First-principles data

B–Mg pair (neutral atoms, isolated), lowest electronic state found, relative to the separated-atom limit by scalar-relativistic ωB97M-V (remark: not checked against measurements) => potential energy of interaction with the atoms 1.3 Å apart 8.904 eV, potential energy of interaction with the atoms 1.4 Å apart 6.188 eV, potential energy of interaction with the atoms 1.5 Å apart 4.186 eV, potential energy of interaction with the atoms 1.6 Å apart 2.765 eV, potential energy of interaction with the atoms 1.8 Å apart 1.182 eV, potential energy of interaction with the atoms 2 Å apart 0.171 eV
Si–Ca pair (neutral atoms, isolated), lowest electronic state found, relative to the separated-atom limit by scalar-relativistic PBE0 (remark: not checked against measurements) => potential energy of interaction with the atoms 1 Å apart 80.42 eV, potential energy of interaction with the atoms 1.1 Å apart 51.89 eV, potential energy of interaction with the atoms 1.2 Å apart 33.64 eV, potential energy of interaction with the atoms 1.3 Å apart 22.08 eV, potential energy of interaction with the atoms 1.4 Å apart 14.72 eV, potential energy of interaction with the atoms 1.5 Å apart 9.966 eV
an isolated pair of neutral Cd and Au atoms, lowest electronic state found, relative to the separate atoms by scalar-relativistic ωB97M-V (remark: not checked against measurements) => potential energy of interaction with the atoms 0.4 Å apart 8353.4 eV, potential energy of interaction with the atoms 0.45 Å apart 5816.2 eV, potential energy of interaction with the atoms 0.5 Å apart 4180.7 eV, potential energy of interaction with the atoms 0.6 Å apart 2317.6 eV, potential energy of interaction with the atoms 0.7 Å apart 1335.3 eV, potential energy of interaction with the atoms 0.8 Å apart 788.7 eV
Mg–Xe pair (neutral atoms, isolated), lowest electronic state found, relative to the separated-atom limit by scalar-relativistic LDA (remark: not checked against measurements) => potential energy of interaction with the atoms 1.8 Å apart 8.748 eV, potential energy of interaction with the atoms 2 Å apart 4.697 eV, potential energy of interaction with the atoms 2.2 Å apart 2.584 eV, potential energy of interaction with the atoms 2.4 Å apart 1.446 eV, potential energy of interaction with the atoms 2.6 Å apart 0.805 eV, potential energy of interaction with the atoms 2.8 Å apart 0.430 eV
Fe–Co pair (neutral atoms, isolated), lowest electronic state found, relative to the separated-atom limit by scalar-relativistic LDA (remark: not checked against measurements) => potential energy of interaction with the atoms 2 Å apart -4.197 eV
an isolated pair of neutral Na and P atoms, lowest electronic state found, relative to the separate atoms by scalar-relativistic PBE0 (remark: not checked against measurements) => potential energy of interaction with the atoms 0.35 Å apart 1089.0 eV, potential energy of interaction with the atoms 0.4 Å apart 793.9 eV, potential energy of interaction with the atoms 0.45 Å apart 604.0 eV, potential energy of interaction with the atoms 0.5 Å apart 475.4 eV, potential energy of interaction with the atoms 0.6 Å apart 278.2 eV, potential energy of interaction with the atoms 0.7 Å apart 160.9 eV
Ar–Zr pair (neutral atoms, isolated), lowest electronic state found, relative to the separated-atom limit by scalar-relativistic MP2 (remark: not checked against measurements) => potential energy of interaction with the atoms 0.35 Å apart 3601.7 eV, potential energy of interaction with the atoms 0.4 Å apart 2550.6 eV, potential energy of interaction with the atoms 0.45 Å apart 1811.4 eV, potential energy of interaction with the atoms 0.5 Å apart 1325.1 eV, potential energy of interaction with the atoms 0.6 Å apart 771.7 eV, potential energy of interaction with the atoms 0.7 Å apart 483.4 eV
P–Rb pair (neutral atoms, isolated), lowest electronic state found, relative to the separated-atom limit by scalar-relativistic LDA (remark: not checked against measurements) => potential energy of interaction with the atoms 1.1 Å apart 76.33 eV, potential energy of interaction with the atoms 1.2 Å apart 50.21 eV, potential energy of interaction with the atoms 1.3 Å apart 32.80 eV, potential energy of interaction with the atoms 1.4 Å apart 21.34 eV, potential energy of interaction with the atoms 1.5 Å apart 13.84 eV, potential energy of interaction with the atoms 1.6 Å apart 8.935 eV